Calculated properties

- zincite (zinc oxide), (H(i) + V(O)) complex: DFT-HSE06 (remark: the atom fills the vacancy; shallow levels aren't counted) lowest stable charge state q_min 1 e
- Co2Fe0.75Mn0.25Al (Fm-3m, #225), random solid solution: DFT-r2SCAN mean nearest-neighbour Co–Fe distance 2.44 angstrom, mean nearest-neighbour Co–Mn distance 2.47 angstrom